Computed values

When the magnesium indium aluminum oxide MgInAlO4 (#160) is calculated with AM05, the hole mass (harmonic mean over directions) is 2.538 m_e.